Calculated properties

At the optB88-vdW//rev-vdW-DF2 level, HCHO adsorbed on Ru/Si-terminated CsCl-type RuSi(110) (remark: the same calculation in rev-vdW-DF2 missed its lab check) shows an adsorption energy (negative if bound) of -1.05 eV and a formation energy (against CH4(g), H2O(g) and H2(g)) of 1.22 eV.
At the r2SCAN+rVV10//rev-vdW-DF2 level, Al/Co-terminated CoAl(110) with adsorbed AlF2I (remark: the same calculation in rev-vdW-DF2 missed its lab check; a pose with a barely broken bond is lower; some starts fell apart, so it may be short-lived; the slab's lower magnetic state isn't used) shows an adsorption energy (negative if bound) of -2.08 eV and a formation energy (against Al(s), HF(g), HI(g) and H2(g)) of -5.55 eV.
According to PBEsol ΔSCF on r2SCAN geometries, the hydrogen–silicon complex (H_i–Si_Hf) in monoclinic HfO2 (space group P2_1/c, no. 14) (charge -1, atom: O with 1 Si at 1.63 Å and 2 Hf at 2.10 to 2.20 Å, 1.6 Å from the defect) (remark: such values missed their lab check) has a core-level O 1s binding-energy shift (relative to the same site in the perfect crystal) of 0.87 eV and a core-level O 1s binding-energy shift (relative to the mean over O's sites in the perfect crystal) of 0.63 eV.
At the ωB97M-V/C-PCM//B3LYP-D4 level, the aqueous cleavage of the Si-N bond of Si(NH2)2F-NHSiH3 (a cluster model of silicon nitride) by H2O2 (keeping its O-O bond) (3 further explicit waters, etchant at 1 mol/L, associative path) (remark: this method missed its lab check; the change with temperature is unreliable; probably overstates the barrier, as another protonated group would leave first; ωB97M-V's Si-N barriers are far below those from measured etch rates) shows a log10 of the Eyring rate per bond in s⁻¹ (80 °C, 1 mol/L of etchant) of 1.6.
According to ωB97M-V//ωB97X-D3(BJ), gaseous HfCpF2 (name: (cyclopentadienyl)difluorohafnium) has a Hf 5d share of the orbital emptied by vertical ionization of 60 %, a Hf 6s share of the orbital emptied by vertical ionization of 30 %, a C 2p share of the orbital emptied by vertical ionization of 4 %, a share of the orbital emptied by vertical ionization that lies outside the free atoms' occupied shells of 5 % and a root-mean-square radius of the orbital emptied by vertical ionization of 1.7 Å.
At the DFT-HSE06 level, the vacancy–magnesium complex (Vac_N–Mg_Si) in β-Si3N4 (charge 0, spin 1/2, on the N site with 3 Si at a mean 1.73 Å, about Cs symmetry, nucleus: Si with 3 N at 1.69 Å, 3.42 Å from the atom with the most spin) (remark: this charge is never the stable one) shows a net spin on the atom (in its Voronoi cell) of 0.245 electrons, a net s spin on the atom (in its PAW sphere) of 0.015 electrons, a net p spin on the atom (in its PAW sphere) of 0.048 electrons and a net d spin on the atom (in its PAW sphere) of 0.015 electrons.
According to r2SCAN on r2SCAN+rVV10 geometries, a surface Ti atom (bonded to 5 N, and to F of the adsorbate; 0.1 Å below the adsorbate-free surface's top heavy atom; one of 4 alike) beside intact adsorbed SiF4 on bare (100) face of TiN (0.86 nm⁻² coverage) has a Bader charge of Ti (ground state) of 1.85 e and a Bader charge of Ti (with the core hole, counting its charge) of 1.47 e.
According to r2SCAN-D4/SMD//B3LYP-D4 with 12 explicit outer waters, the reaction [Cu(H2O)4]⁺ + SO4²⁻ ⇌ [Cu(SO4)(H2O)2]⁻ + 2 H2O in aqueous solution (ligand, in any protonation state: sulfate) (remark: the same calculation in ωB97M-V/SMD missed its lab check; the method's mean absolute error on like measurements is 1.9 log units) has a log10 of the binding constant at 25 °C of 3.7.